Calculated properties

According to DD-PBE0 on HSE06 geometries, Si on N's site next to interstitial H in β-Si3N4 (P63/m) (charge +1, spin 1/2, on the N site with 3 Si at a mean 1.74 Å, about Cs symmetry) (remark: this charge is never the stable one) has a sum of H atomic spin populations of 0.00 electrons, a sum of N atomic spin populations of 0.39 electrons and a sum of Si atomic spin populations of 0.61 electrons.